{"formula": "an isolated pair of neutral In and La atoms", "case": "lowest electronic state found, head-on collision, by centre-of-mass energy", "xc": "scalar-relativistic Hartree-Fock", "remark": "not checked against measurements", "internuclear separation at closest approach for E = 1 eV [Å]": 2.495, "internuclear separation at closest approach for E = 3 eV [Å]": 2.295, "internuclear separation at closest approach for E = 10 eV [Å]": 1.963, "internuclear separation at closest approach for E = 30 eV [Å]": 1.634, "internuclear separation at closest approach for E = 100 eV [Å]": 1.282, "internuclear separation at closest approach for E = 300 eV [Å]": 1.005}
{"formula": "an isolated pair of neutral Ti atoms", "case": "lowest electronic state found, head-on collision, by centre-of-mass energy", "xc": "scalar-relativistic ωB97M-V", "remark": "not checked against measurements", "internuclear separation at closest approach for E = 1 eV [Å]": 1.627, "internuclear separation at closest approach for E = 3 eV [Å]": 1.517, "internuclear separation at closest approach for E = 10 eV [Å]": 1.347, "internuclear separation at closest approach for E = 30 eV [Å]": 1.154, "internuclear separation at closest approach for E = 100 eV [Å]": 0.912, "internuclear separation at closest approach for E = 300 eV [Å]": 0.696}
{"formula": "neutral F atom interacting with a neutral Ne atom in vacuum", "case": "lowest state found, impact parameter b = 0, vs. E_cm", "xc": "scalar-relativistic r2SCAN", "remark": "not checked against measurements", "internuclear separation at closest approach for E = 1 eV [Å]": 1.638, "internuclear separation at closest approach for E = 3 eV [Å]": 1.429, "internuclear separation at closest approach for E = 10 eV [Å]": 1.187, "internuclear separation at closest approach for E = 30 eV [Å]": 0.900, "internuclear separation at closest approach for E = 100 eV [Å]": 0.645, "internuclear separation at closest approach for E = 300 eV [Å]": 0.4656}
{"formula": "neutral As atom interacting with a neutral Te atom in vacuum", "case": "lowest state found, impact parameter b = 0, vs. E_cm", "xc": "scalar-relativistic r2SCAN", "remark": "not checked against measurements", "internuclear separation at closest approach for E = 1 eV [Å]": 1.884, "internuclear separation at closest approach for E = 3 eV [Å]": 1.813, "internuclear separation at closest approach for E = 10 eV [Å]": 1.656, "internuclear separation at closest approach for E = 30 eV [Å]": 1.440, "internuclear separation at closest approach for E = 100 eV [Å]": 1.155, "internuclear separation at closest approach for E = 300 eV [Å]": 0.909}